DFT results

Formula	Symmetry	System	Theory	Remark	Result
SiC	P6₃mc, #186	interstitial B at the core of the basal 30° Shockley partial dislocation with Si core atoms, 4H polytype, Burgers vector 1/3⟨1-100⟩, line along ⟨11-20⟩, glide plane (0001), core structure: glide set, with its core atoms paired along the line, one defect per 12.3 Å of line	HSE06 on r2SCAN geometries	not checked against measurements	bulk defect level (+1/-1) above Ev 2.61 eV
Si	Fd-3m	interstitial V at the Frank partial of interstitial type, Burgers vector 1/3⟨111⟩, line along ⟨110⟩, fault plane (111), core structure: 5/7 ring, with every atom fourfold, one defect per 15.4 Å of line	DFT-r2SCAN	not checked against measurements	charge transition level ε(+1/0) at the dislocation core, relative to the bulk VBM 0.25 eV; bulk defect level (+2/+1) above Ev 0.21 eV; bulk defect level (+1/0) above Ev 0.57 eV
InP	F4̄3m, #216	As_In at the P core of the 30° Shockley partial dislocation, Burgers vector 1/6⟨112⟩, line along ⟨110⟩, glide plane (111), core structure: glide set, with its core atoms paired along the line, one defect per 16.7 Å of line	DFT-r2SCAN	not checked against measurements	bulk defect level (+2/+1) above Ev 0.32 eV; bulk defect level (+1/0) above Ev 0.64 eV
AlN	P6₃mc, #186	Ca substituting for Al at an a-type threading edge dislocation (TED), Burgers vector 1/3⟨11-20⟩, line along [0001], glide plane (1-100), core structure: 4 ring, one defect per 10.0 Å of line	DFT-r2SCAN	not checked against measurements	charge transition level ε(0/-1) at the dislocation core, relative to the bulk VBM 0.71 eV; bulk defect level (+1/0) above Ev 0.11 eV; bulk defect level (0/-1) above Ev 0.57 eV
GaAs	F4̄3m, #216	beryllium interstitial at the As-core 30-degree Shockley partial, Burgers vector 1/6⟨112⟩, line along ⟨110⟩, glide plane (111), core structure: glide set, with its core atoms paired along the line, one defect per 16.0 Å of line	DFT-r2SCAN	not checked against measurements	bulk defect level (+2/0) above Ev 0.55 eV
GaN	P6₃mc, #186	Na interstitial at a threading edge dislocation, Burgers vector 1/3⟨11-20⟩, line along [0001], glide plane (1-100), core structure: 5/7 ring, one defect per 10.4 Å of line	DFT-r2SCAN	not checked against measurements	charge transition level ε(+1/0) at the dislocation core, relative to the bulk VBM 1.28 eV; charge transition level ε(0/-1) at the dislocation core, relative to the bulk VBM 1.83 eV